First-principles data

Co₅Pd₂ in Immm (without spin polarization) was studied in GGA-PBEsol, where its density of states within about 0.4 eV of the Fermi level equals 2.195 states/eV per atom.
Y₄SiGeS₂ in Cmmm was studied in r²SCAN, where its formation energy equals -1.7 eV/atom.
Within PET-OMAD-S (machine-learned potential), GaB2N2P in P3m1 is found to have a formation energy of -0.4 eV/atom.
TiNbGaC in P6̄m2 was studied in GGA-PBEsol, where its formation energy equals -0.8 eV/atom.
Within B1WC, Pb₄SSeTe₂ in I4/mmm (remark: doubtful: it includes the strain energy of another functional's geometry) is found to have an energy relative to the P4/mmm order of -20.17 meV/atom.
Within GGA-PBEsol, Ba4BiO6 in R-3c (-2.4% biaxial strain in the (10-10) plane) is found to have a theoretical band gap of 0.0 eV.
Hf2NbSe3Te3 in P3m1 (-1% biaxial strain in the (0001) plane) was studied in LAK, where its density of states within about 0.2 eV of the Fermi level equals 0.404 states/eV per atom.
Cd6HfO8 in Fm-3m (at 2 GPa) was studied in MACE-MPA-0 (machine-learned potential), where its volume equals 14 Å³/atom.